Calculated properties

When the (100) surface of YZrAs [P4/nmm] (10.2 Å film) is calculated with GGA-PBEsol, the work function is 3.58 eV.